Computed values

Formula, System, Functional, Remark, C_Q(¹⁷O) [MHz]
low-density amorphous InGaZnO4 (5.24 g/cm³), "O atom (bonded to 1 In, 1 Ga and 1 Zn at 1.85 to 2.11 Å), defect-free, melt-quenched sample 5", r2SCAN with semicore states, such values missed their lab check; a learned potential made the glass, 5.59